Calculated properties

TASK run on LiAc₂FeO₆ [Fm3̄m], neutral lithium on the iron site (Li(Fe)), 40 atoms per supercell (remark: not the ground state) finished: net spin magnetic moment per cell = 4.997 μ_B, largest local magnetic moment (spin contribution) = 2.851 μ_B
PBEsol run on brownmillerite Ca₂Al₂O₅, substitutional copper impurity at the calcium site (Cu(Ca)), 1 out of 8 finished: net spin magnetic moment per cell = 1 μ_B, largest local magnetic moment (spin contribution) = 0.576 μ_B
r2SCAN run on SrV₂O₆ [C2/m], substitutional yttrium impurity at the strontium site (Y(Sr)), 1 out of 6 finished: net spin magnetic moment per cell = 1 μ_B, largest local magnetic moment (spin contribution) = 0.173 μ_B
r2SCAN+rVV10 run on V₂CoAl [I4/mmm], neutral vanadium on the aluminum site, 32 atoms per supercell (remark: doubtful) finished: net spin magnetic moment per cell = 5.193 μ_B
r2SCAN run on InGaZnO4 [R3m], Hg substituting for In, 1 in 4 finished: net spin magnetic moment per cell = 1 μ_B, largest local magnetic moment (spin contribution) = 0.179 μ_B
LDA run on Ba2Sn3S8 [C2/m], As substituting for S (site 2 of 3), 1 in 16 finished: net spin magnetic moment per cell = 0.996 μ_B, largest local magnetic moment (spin contribution) = 0.339 μ_B
r2SCAN run on CaBiO2I [I4mm], In substituting for Ca, 1 in 5 finished: net spin magnetic moment per cell = 1 μ_B, largest local magnetic moment (spin contribution) = 0.200 μ_B
DSH run on double perovskite Sr₂AlNbO₆, substitutional lutetium impurity at the strontium site (Lu(Sr)), 1 out of 8 (remark: doubtful) finished: net spin magnetic moment per cell = 1 μ_B
LDA run on Cd₆SnO₈ [Fm3̄m], neutral oxygen self-interstitial (Oᵢ), 30 atoms per supercell finished: net spin magnetic moment per cell = 0.092 μ_B, largest local magnetic moment (spin contribution) = 0.028 μ_B
r2SCAN+rVV10 run on TiIr₆Rh [Fm3̄m], substitutional iron impurity at the rhodium site (Fe(Rh)), 1 out of 4 (remark: doubtful) finished: net spin magnetic moment per cell = 1.887 μ_B
PBEsol run on LiScPdSn [F4̄3m], neutral scandium on the lithium site (Sc(Li)), 32 atoms per supercell (remark: doubtful: the moment doesn't fit the electron count, so bands are partly filled on this k-mesh) finished: net spin magnetic moment per cell = 1.334 μ_B, largest local magnetic moment (spin contribution) = 0.496 μ_B
BEEF-vdW run on NiO [R3̄m], substitutional sulfur impurity at the oxygen site (S(O)), 1 out of 14 finished: net spin magnetic moment per cell = 0.000 μ_B, largest local magnetic moment (spin contribution) = 1.342 μ_B